Task: estimate the r2SCAN+rVV10, from the optical spectrum result for AgSb₃ (R3̄m).
Answer: intraband plasma frequency 7.86 eV